1. a-InGaZnO$_{4}$ model prepared by cooling at 3 K/ps, H atom (neighbours Zn at 1.64 Å (which has 3 O), In at 2.17 Å (5 O); nearest O at 2.58 and 2.75 Å) at an O vacancy holding one H (charge 0; as H on metal; the missing O was bonded to 2 In, 1 Ga and 1 Zn; nearest metals Zn at 1.9 Å, Ga at 1.9 Å, In at 2.0 Å, In at 2.4 Å and Zn at 3.2 Å): LAK on r2SCAN geometries (remark: not checked against measurements; a learned potential made the glass; it may ionize in a larger cell; this form is never the stable one in HSE06) isotropic hyperfine coupling a$_{iso}$(¹H) 187 MHz, ¹H hyperfine coupling tensor principal component (smallest in magnitude) 183 MHz, ¹H hyperfine interaction along the principal axis of second-strongest coupling 186 MHz, principal ¹H hyperfine coupling constant of greatest magnitude 192 MHz